DFT (PBE) run on orthorhombic ZrVW [Imma] finished: volume per atom = 18 Å³/atom